SiO2 (amorphous, Si-CH3 coverage 4.1 nm⁻²), surface Si atom (bonded to 3 O, and to O of the adsorbate; 1.5 Å below the adsorbate-free surface's top heavy atom) beside reacted NO (turned into CH3NO (with CH3 from the slab, on Si)), surface coverage 0.69 nm⁻² / r2SCAN+rVV10 (remark: one small patch, and a learned potential made the glass; other products may be lower) / smallest bonded Si–O distance: 1.60 Å / maximum bond distance r_max(Si–O): 1.65 Å / Si–O(ads) bond length: 1.67 Å